Calculated properties

Within GFN1-xTB (tight binding), Ga3PAs2 (P3m1) (on the lattice of Al3PAs2) is found to have a Voigt–Reuss–Hill shear modulus of 35.73 GPa, a VRH-averaged elastic modulus E of 95.11 GPa, an elastic stiffness constant C11 of 149.5 GPa, an elastic stiffness constant C12 of 70.03 GPa, an elastic stiffness constant C13 of 61.64 GPa and an elastic stiffness constant C33 of 158.0 GPa. Within PBEsol, CsCu2I3 (Cmcm, no. 63) (biaxially strained by +2.25% in the (010) plane) is found to have an electron effective mass m* of 0.25 m_0. In2Ga3Al3N8 (Pm, no. 6) (biaxially strained by -1% in the (001) plane) was studied in HSE06@PBE, where its calculated smallest valence-to-conduction band gap at the same k-point equals 2.233 eV. Within PBE+D3(BJ), Ge5SiP6 (Cm, no. 8) (ε_[100] = +1.2%, uniaxial) (remark: doubtful: the gap is so narrow that the bands may be inverted) is found to have a hole eff. mass (directional harmonic avg.) of 0.279 m_0. A sheet of Bi2InSbTe6 was studied in PBEsol, where its formation energy equals -0.16 eV/atom. La2AlGaS6 (P4/mmm, no. 123) was studied in MACE-MPA-0 (machine-learned potential), where its formation energy equals -1.25 eV/atom. Within PET-OMat-S+D3(BJ) (machine-learned potential), Al2O3 (C2/m) (on the lattice of Ga2O3) is found to have a lowest zone-centre optic mode frequency (negative when imaginary) of 159.0 cm-1. Within PBEsol, Co5Ni2Cu (P3m1, no. 156) is found to have a volume of 10.6 Å3/atom. LiScS2 (P3m1, no. 156) (biaxially strained by +2% in the (0001) plane) was studied in PBE+D3(BJ), where its total energy per atom referenced to zero strain equals 3.652 meV/atom and its mean in-plane stress σ∥ (positive = tensile) equals 1.472 GPa. Within LDA, In4TeSeS2 (P3m1) is found to have a Voigt–Reuss–Hill shear modulus of 16.62 GPa, a VRH-averaged elastic modulus E of 42.85 GPa, an elastic stiffness constant C11 of 70.07 GPa, an elastic stiffness constant C12 of 26.19 GPa and an elastic stiffness constant C13 of 20.27 GPa. Cd4TeS3 (P-43m) (+1.6% uniaxial strain along [111]) was studied in LDA, where its electron effective mass m* equals 0.07 m_0. Mg2CdZnO4 (P3m1) (P3m1 order with 30% unlike pairs) was studied in HSE06, where its calculated bandgap equals 2.20 eV. Sn2VMn3O8 (C2/m, no. 12) was studied in r²SCAN, where its largest single-site spin moment (m_max) equals 4.520 μ_B. Within PBEsol, CoSi (P63/mmc) is found to have a D(E) averaged from about 0.2 eV below to about 0.2 eV above EF of 0.489 states/eV per atom, a mean Fermi speed of 5.429 10⁵ m/s, a Voigt–Reuss–Hill shear modulus of 46.88 GPa, a VRH-averaged elastic modulus E of 130.4 GPa and a total-energy difference E − E_P213 of 279.9 meV/atom. Within GFN1-xTB (tight binding), Al6P4AsSb (Cm, no. 8) is found to have a Voigt–Reuss–Hill shear modulus of 32.42 GPa, a VRH-averaged elastic modulus E of 84.23 GPa, a VRH Poisson's ratio of 0.299, a hardness (Vickers, empirical estimate) of 4.895 GPa, a longitudinal wave speed cL in a polycrystal of 6.089 km s⁻¹ and a transverse wave speed cT in a polycrystalline solid of 3.260 km s⁻¹. FeIr3 (Pm-3m) was studied in PBE (remark: not the ground state), where its bulk elastic modulus equals 281 GPa.